DFT results

At the r²SCAN+D3(BJ) level, a molybdenum substitutional on tungsten (next to 2 S and 4 Se) in S<sub>5</sub>Se<sub>3</sub>TaW<sub>3</sub> in Pm, #6 (1/6 substitution) shows a substitution energy of -0.34 eV.
At the HSE06 hybrid DFT level, O substituting for N (site 4 of 4) in Ta7NbN8 in C2 (1 in 24) shows a substitution energy of -0.38 eV.
At the HSE06 hybrid DFT level, an iron substitutional on rhodium in Ir<sub>6</sub>RhTi in Fm-3m, #225 (1/4 substitution) (remark: doubtful) shows a substitution energy of -0.40 eV.
At the HSE06 hybrid DFT level, a gallium substitutional on aluminum (5-fold site) in Al<sub>3</sub>Ba<sub>2</sub>Ge<sub>4</sub>Mg in C222, #21 (1/9 substitution) shows a substitution energy of 0.03 eV.